First-principles data

r²SCAN run on Y₃Zn₂Ga intermetallic (space group P-3m1) finished: formation enthalpy = -0.51 eV atom⁻¹
r2SCAN+D3(BJ) run on Ag2GaAl4 (space group R-3m) (remark: doubtful: it includes the strain energy of another functional's geometry) finished: formation enthalpy = 0.00 eV atom⁻¹
LDA run on CaBi₂O₄ (calcium bismuth oxide) (space group Fdd2) finished: formation enthalpy = -1.73 eV atom⁻¹
GGA-PBEsol run on Ba2HgO3 (space group C2/c) finished: formation enthalpy = -1.93 eV atom⁻¹
GGA-PBEsol run on MgPbP2 (space group I-42d) finished: formation enthalpy = -0.07 eV atom⁻¹
LAK run on Sr4Al2Ge2BiAs (space group Pm) (remark: doubtful: it includes the strain energy of another functional's geometry) finished: formation enthalpy = -0.57 eV atom⁻¹
MS-PBEl run on Ba3Sr2Pd (space group Immm) (remark: doubtful: it includes the strain energy of another functional's geometry) finished: formation enthalpy = -0.20 eV atom⁻¹
r2SCAN+rVV10 run on Sc2InAlC (space group P4/mmm) finished: formation enthalpy = -0.63 eV atom⁻¹
GAM run on Sr₂Pt₂In intermetallic (space group C2/c) (remark: doubtful: it includes the strain energy of another functional's geometry) finished: formation enthalpy = -0.49 eV atom⁻¹
r2SCAN+SOC run on Zr₄ZnIn intermetallic (space group C2/m) (remark: doubtful: it includes the strain energy of another functional's geometry) finished: formation enthalpy = -0.23 eV atom⁻¹
MACE-MPA-0 (machine-learned potential) run on Pb2SnSSe2 (space group P-3m1) finished: formation enthalpy = -0.52 eV atom⁻¹
r²SCAN run on HfBaAs₂O₈ (space group P-3) finished: formation enthalpy = -2.45 eV atom⁻¹
LDA run on Rb₄OBr₂ (space group I4/mmm) (remark: doubtful: it includes the strain energy of another functional's geometry) finished: formation enthalpy = -1.63 eV atom⁻¹
r²SCAN run on MgPb2SnSe2S2 (space group P21/m) (remark: doubtful: it includes the strain energy of another functional's geometry) finished: formation enthalpy = -0.79 eV atom⁻¹
r²SCAN run on US₂O₉ (space group P-1) finished: formation enthalpy = -2.02 eV atom⁻¹
LDA run on BiGa₂Ni₄ZrHf₃Sb (space group C2) (remark: doubtful: it includes the strain energy of another functional's geometry) finished: formation enthalpy = -0.61 eV atom⁻¹
r2SCAN+rVV10 run on FeMn₃B₃C (space group Pm) finished: formation enthalpy = -0.26 eV atom⁻¹
MACE-MPA-0+D3(BJ) (machine-learned potential) run on SnSe₅ (tin selenide) (space group C2/m) finished: formation enthalpy = -0.14 eV atom⁻¹
MACE-MPA-0 (machine-learned potential) run on MoPt₃ intermetallic (space group P6₃/mmc) finished: formation enthalpy = -0.26 eV atom⁻¹
r²SCAN run on MoCo₃Al₂ intermetallic (space group P4/mmm) finished: formation enthalpy = -0.30 eV atom⁻¹
r2SCAN+D3(BJ) run on YPdBC (space group P4/nmm) finished: formation enthalpy = -0.67 eV atom⁻¹
SCAN+rVV10 run on YSc₃In₄N₈ (yttrium scandium indium nitride) (space group R3m) (remark: doubtful: it includes the strain energy of another functional's geometry) finished: formation enthalpy = -1.08 eV atom⁻¹
r²SCAN run on AuAgY₂Ba₂Te₆ (space group Amm2) finished: formation enthalpy = -1.48 eV atom⁻¹
AM05 run on Ta3Al2C (space group P4132) finished: formation enthalpy = -0.48 eV atom⁻¹
PET-OMat-S (machine-learned potential) run on Ir₈Rh₂Co intermetallic (space group C2/m) finished: formation enthalpy = -0.01 eV atom⁻¹
MACE-MPA-0 (machine-learned potential) run on VRuNiGa intermetallic (space group I-4m2) finished: formation enthalpy = -0.32 eV atom⁻¹
GGA-PBEsol run on Cu₄Sn₃Bi intermetallic (space group Pmm2) finished: formation enthalpy = -0.01 eV atom⁻¹
LDA run on Bi₂Sc₆SbSe₃ (space group C2/m) finished: formation enthalpy = -1.27 eV atom⁻¹
MACE-MPA-0 (machine-learned potential) run on ScMnFe₄ intermetallic (space group F-43m) finished: formation enthalpy = -0.06 eV atom⁻¹
optB86b-vdW run on AgBrCl (space group Cm), free-standing 2D crystal, 1 layer (remark: doubtful: it includes the strain energy of another functional's geometry) finished: formation enthalpy = -0.40 eV atom⁻¹
optB88-vdW run on Ti₃Se (titanium selenide) (space group Pm-3n) finished: formation enthalpy = -0.36 eV atom⁻¹
HSE run on NiPdAuZn₃ intermetallic (space group I4/mmm) finished: formation enthalpy = -0.40 eV atom⁻¹